Computed values

1. WC-type niobium nitride(112̄0) in P6̄m2, 4.4 Å film: DFT-PBEsol electron work function 3.87 eV [measured: NbN (phase not stated): work function 3.92 eV]
2. monoclinic TiIrSi₂ (titanium iridium silicide) in P2₁/m, (010) slab, 6.0 Å film: DFT-r2SCAN electron work function 4.69 eV
3. HfSnSe4, sheet: DFT-PBEsol electron work function 5.78 eV
4. monoclinic FeNiSi₂ (iron nickel silicide) in P2₁, (001) slab, 8.9 Å film: DFT-PBE (remark: doubtful) electron work function 4.59 eV